Formula & Space group & Case & Method & Remark & Result \\
\hline
noncentrosymmetric orthorhombic Pca2₁ polymorph of HfO$_2$ & - & -3% biaxially strained (001) film, homogeneous polarization reversal by polar/spacer layer interchange & r2SCAN+rVV10 & not checked against measurements & switching barrier 93.1 meV per formula unit; spontaneous polarization (half the charge switched along c) 63.7 μC/cm² \\
Ge–H bond cleavage in the germanium cluster model GeH(GeH$_3$)$_2$-H by HF$_2$⁻ in aqueous solution & - & reactants plus 4 explicit H2O, etchant conc. 1 M, direct non-adduct route & B3LYP-D4/C-PCM & this method missed its lab check; ωB97M-V's barriers for Ge and SiGe are far above those from measured etch rates & Gibbs energy rise at 25 °C (between the two points that set ωB97M-V's barrier) 133.5 kJ/mol \\
dipolar dissociation (DD) channel e⁻ + WF$_3$Cl → Cl⁻ + [WF$_3$]⁺ + e⁻ (gas phase) & - & - & r2SCAN-D4//ωB97X-D3(BJ) & not checked against measurements; a ground state's spin is unsure & thermochemical threshold energy at 0 K 8.72 eV \\
CaF2-type cobalt disilicide & - & chromium-for-cobalt substitution & PBEsol & not checked against measurements & relaxation volume 5.0 Å³; local moment on the solute 0.0 μB; change in the total moment from the defect 0.0 μB; slope of the formation energy with tensile biaxial strain in the (001) plane (minimum over orientations) -154 meV/%; slope of the formation energy with tensile biaxial strain in the (001) plane (maximum over orientations) 7 meV/%; slope of the formation energy with tensile strain under uniaxial stress along [100] (minimum over orientations) -48 meV/% \\
Zr-doped polar orthorhombic HfO$_2$ (Pca2₁) with Zr on 25% of cation sites & - & relaxed lattice parameters and positions (zero stress), one Hf$_{24}$Zr$_8$O$_{64}$ SQS, no configurational averaging & HSE06 on r2SCAN+rVV10 geometries & - & theoretical band gap (counting any defect levels) 5.82 eV \\
Al-terminated Cmmm Al2Ti(010) with a flat, clean surface & - & cut with its top layer 1.89 Å above the next (Ti) layer, primitive surface cell, with the a axis shorter than b & r2SCAN & not checked against measurements & fraction of electrons reflected into another band 0.02 \\
vapor-phase elimination of atomic Cl from CCl$_2$I$_2$ to give CClI$_2$ & - & - & B2GP-PLYP-D3(BJ)//ωB97X-D3(BJ) & not checked against measurements & bond dissociation energy at 0 K 2.78 eV \\
amorphous Si3N4 with 4.3 NH2 and 4.3 NH per nm² & - & reaction ZrCl4 → ZrCl3* + Cl*, 1.16 nm² cell, gas at 10 Pa & transition-state theory on optB88-vdW//r2SCAN+rVV10 & r2SCAN+rVV10 missed its lab check on sticking probabilities; its edge-sharing tetrahedra may be unusually reactive; one patch of a glass that a learned potential made; other bonds change too; the product can fall back, so it assumes a further step that takes 1 s; the slab has a lower form; with estimated vibrations & log10 of the net rate per site in s⁻¹, ignoring competing reactions (150 °C) -2.9; log10 of the net rate per site in s⁻¹, ignoring competing reactions (250 °C) -0.8; log10 of the net rate per site in s⁻¹, ignoring competing reactions (350 °C) -0.7; log10 of the net rate per site in s⁻¹, ignoring competing reactions (450 °C) -1.1 \\
Ta(NH$_2$)I* dissociation to Ta(NH$_2$)* + I* over ε-TaN(10$\bar{1}$1) with N termination & - & - & RPBE//rev-vdW-DF2 & this method puts whole depositions too far uphill & reaction energy (each species adsorbed separately) 0.27 eV \\
platinum interstitial in amorphous Ti$_{42}$C$_{17}$N$_{41}$ & - & relaxation started from the biggest holes in the network, averaged over sites & PBEsol on r2SCAN geometries & not checked against measurements; a learned potential made the glass; the glass settled further at some sites & solution energy (against bulk Pt) 0.17 eV \\
the reaction Mo((CH3)3CN)2(HN(CH3)2)(N(CH3)2)(NH)* → Mo((CH3)3CN)2(N(CH3)2)(NH)* + HN(CH3)2* on Mo/N-terminated β-Mo2N(001) & - & - & rev-vdW-DF2 & - & Mo-N distance in the transition state (breaking bond) 2.91 Å; magnitude of the transition state's imaginary frequency (rigid slab) 66 cm-1; net Bader charge on the adsorbate in the transition state -1.58 e; zero-point correction to the forward barrier -0.03 eV \\
dissociative electron ionisation of isolated TiCl$_4$(OH$_2$) (products: TiCl$_4$, H$_2$O⁺, 2 e⁻) & - & - & ωB97M-V//ωB97X-D3(BJ) & not checked against measurements & thermochemical threshold energy at 0 K 12.80 eV \\
isolated system of one neutral arsenic atom and one neutral xenon atom & - & unrestricted formalism, lowest electronic state obtained & scalar-relativistic r2SCAN & - & net number of unpaired spins (0.8 Å apart) 1; net number of unpaired spins (0.9 Å apart) 1; net number of unpaired spins (1 Å apart) 1; net number of unpaired spins (1.1 Å apart) 1; net number of unpaired spins (1.2 Å apart) 1; net number of unpaired spins (1.3 Å apart) 1 \\
initially bare Mo(110), after adsorbing 7.2 H per nm² & - & 0.84 nm² cell & rev-vdW-DF2//r2SCAN+rVV10 & r2SCAN+rVV10 missed its lab check on level shifts & work function 4.88 eV; change in work function from the unmodified surface 0.10 eV \\
amorphous SiO2 with 4.1 OH per nm² & - & reaction C2H2N3* + H* → triazole at a full inhibitor layer of 1,2,4-triazole (bound by triazole + OH* → C2H2N3* + H2O; 3.4 per nm²), 1.45 nm² cell & transition-state theory on ωB97M-V//r2SCAN+rVV10 & r2SCAN+rVV10 missed its lab check on layers' densities and losses; a lower path may exist; one patch of a glass that a learned potential made; the adsorbed product is no minimum; the loss may only thin the layer; the products lie above the transition state; the slab has a lower form & log10 of the net rate per site in s⁻¹, ignoring competing reactions (150 °C) -5.9; log10 of the net rate per site in s⁻¹, ignoring competing reactions (250 °C) -1.4; log10 of the net rate per site in s⁻¹, ignoring competing reactions (350 °C) 1.6; log10 of the net rate per site in s⁻¹, ignoring competing reactions (450 °C) 3.7 \\
isolated system of one neutral beryllium atom and one neutral iodine atom & - & best candidate found for the electronic ground state & scalar-relativistic r2SCAN & - & highest occupied orbital energy (1.6 Å apart) -4.51 eV; highest occupied orbital energy (1.8 Å apart) -4.79 eV; highest occupied orbital energy (2 Å apart) -5.12 eV \\
Ru(0001) with adsorbed NH$_2$ and no other surface species or termination layer & - & 0.99 intact molecules per nm² & rev-vdW-DF2 & - & shortest bond from adsorbate N to surface Ru 2.11 Å \\
alpha-Al2O3 & R-3c & As on Al's site, charge +1, spin 1/2, about C3 symmetry, nucleus: Al with 6 O at 1.83 to 1.98 Å, 3.53 Å from the atom with the most spin, mean of 3 alike & HSE06 & this charge is never the stable one & quadrupole coupling eQVzz/h of ²⁷Al 2.76 MHz; field-gradient asymmetry η 0.28; net spin on the atom (in its Voronoi cell) 0.002 electrons; net d spin on the atom (in its PAW sphere) 0.001 electrons \\
reaction H$_2$O$_2$ + [Si(OH)$_3$(SiH$_2$BH$_3$)]⁻ → H$_2$O + [Si(OH)$_3$(OSiH$_2$BH$_3$)]⁻ in aqueous solution & - & 1 M undissociated species in pure water, implicit solvent only & PBE0-D3(BJ)/SMD//B3LYP-D4 & checked against only a few measurements & Gibbs energy of reaction at 25 °C -521.7 kJ/mol \\
pristine copper (111) substrate & - & O atom (bonded to Ru) of intact adsorbed RuO4, 1.14 nm⁻² coverage & RPBE ΔSCF on r2SCAN+rVV10 geometries & its lab check passed, but had no case like this; a charge-transfer final state, so the main line may lie higher & core-level O 1s binding energy (from the Fermi level, calibrated to one measured line) 529.67 eV \\
SiHCl$_2$ on the Si-terminated tetragonal MoSi$_2$(112) surface at an initial N coverage of 9.7 atoms/nm² & - & slab area 1.24 × 10⁻¹⁴ cm² per cell & optB88-vdW//rev-vdW-DF2 & the same calculation in rev-vdW-DF2 missed its lab check on clean surfaces; the surface itself rearranges; the layer has a lower arrangement that the search missed; may include a further rebuilding of the surface & formation energy (against HCl(g), SiH4(g) and H2(g)) -2.90 eV \\
reaction NH3* + Cl* → NH2* + HCl* on TiSi(210) & - & - & non-spin-polarized r2SCAN+rVV10//rev-vdW-DF2 & the same calculation in rev-vdW-DF2 missed its lab check; these minima needn't be the lowest & forward barrier from the local minimum just before the transition state 1.994 eV; reverse barrier from the local minimum just after the transition state 0.027 eV \\
CO adsorbed on Ni/Si-terminated NiSi(010) (axes b < a < c) & - & - & detailed balance with unit sticking on optB88-vdW//rev-vdW-DF2 & the same calculation in rev-vdW-DF2 missed its lab check on binding energies & log10 of the desorption rate constant in s⁻¹ (200 °C) 3.5; log10 of the desorption rate constant in s⁻¹ (300 °C) 5.5; log10 of the desorption rate constant in s⁻¹ (400 °C) 7.0 \\
gaseous GeMe2Br2 & - & name: dibromodimethylgermane & ωB97M-V//ωB97X-D3(BJ) & not checked against measurements & vertical ionization energy 10.18 eV; adiabatic ionization energy 9.52 eV; adiabatic electron affinity 0.94 eV; anion vertical detachment energy 2.71 eV \\
O-deficient, Nd-doped monoclinic ZrO$_2$ (P21/c), 18.8% of cation sites holding Nd and 4.69% of O sites empty for charge neutrality & - & relaxed lattice parameters and positions (zero stress), one Zr$_{26}$Nd$_6$O$_{61}$ SQS, no configurational averaging & r2SCAN+rVV10 & - & effective coordination number of Nd 6.6; mean bond length of Nd 2.364 Å; effective coordination number of Zr 6.3; mean bond length of Zr 2.134 Å; effective coordination number of O 3.2; mean bond length of O 2.156 Å \\
amorphous In-Ga-Zn-O (In:Ga:Zn = 3:1:2) & - & O atom (neighbours Ga at 1.86 Å (which has 5 O), Zn at 1.96 Å (4 O), In at 2.08 Å (6 O); 2.16 Å from the defect) at an O vacancy (charge +2; the missing O was bonded to 2 In and 1 Ga; nearest metals In at 2.2 Å, In at 2.5 Å, Ga at 3.0 Å, Ga at 3.1 Å and In at 3.3 Å) & r2SCAN with a full core hole & such values missed their lab check; a learned potential made the glass; includes a lasting rearrangement of the glass & shift of the onset of the O K-edge absorption (relative to the same atom without the defect) -0.46 eV; shift of the centroid of the O K-edge absorption (relative to the same atom without the defect) 0.15 eV \\
amorphous InGaZnO$_4$ with a low mass density of 5.53 g cm⁻³ & - & Ga atom (bonded to 4 O; 3.89 Å from the defect) at an O vacancy holding one H (charge -1; as H on metal; the missing O was bonded to 1 In and 2 Ga; nearest metals Ga at 1.6 Å, In at 2.3 Å, Ga at 2.6 Å, Zn at 3.5 Å and Ga at 3.5 Å) & LAK on r2SCAN geometries & such values missed their lab check; a learned potential made the glass; metals trap two of the electrons, and in HSE06 such forms are almost never as stable as charge +1; includes a lasting rearrangement of the glass & quadrupole coupling C_Q of ⁷¹Ga -14.9 MHz \\
gas-phase reaction SnI4 → SnI3 + I & - & - & PBE0-D3(BJ) & - & Sn-I distance to the leaving ligand in the reactant 2.667 Å; total Wiberg-Mayer bond order to the leaving ligand 0.92; relaxed force constant of the bond that breaks 156 N/m; Bader charge on the leaving ligand in the reactant -0.33 e; electronic dissociation energy to unrelaxed fragments 250 kJ/mol \\
amorphous In-Ga-Zn-O (In:Ga:Zn = 10:1:1) & - & O atom (neighbours Ga at 1.88 Å (which has 4 O), In at 2.14 Å (5 O), In at 2.19 Å (6 O), In at 2.28 Å (5 O); 2.76 Å from the defect) at interstitial H (charge -1; as H on metal; nearest metals In at 1.8 Å, In at 2.1 Å, In at 2.9 Å, In at 2.9 Å and In at 3.2 Å) & HSE06 ΔSCF on r2SCAN geometries & not checked against measurements; a learned potential made the glass; usually not the lowest form at this charge; without the cell's charged background, about 0.2 eV higher per unit of positive charge & core-level O 1s binding-energy shift (relative to its element's mean in the defect-free film) 0.78 eV \\
perovskite SrTiO$_3$ with 3 Sr replaced by Ba in a supercell of 4 formula units & - & lowest arrangement found, (110) film clamped to the lattice of SrRuO3, space group Pmm2, pseudocubic axes a ≤ b & PBEsol & not checked against measurements; for one orientation of the dopants; the cell is polar, so this may be a frozen ferroelectric's response; omits the quantum motion that keeps real SrTiO3 non-polar; includes local shifts around the defects & ionic polarization from formal charges 19.3 μC/cm² \\
gas-phase reaction IrCl(CO)3 → Ir(CO)3 + Cl & - & - & optB88-vdW//PBE0-D3(BJ) & not checked against measurements & reaction enthalpy at 298 K 370.8 kJ/mol \\
gaseous NbOBr3 & - & name: tribromooxoniobium & ωB97X-D3(BJ) & - & Nb-O distance 1.667 Å; Nb-Br distance (center to ligand) 2.412 Å; Br-Nb-Br angle 111 degrees; Br-Nb-O angle 108 degrees \\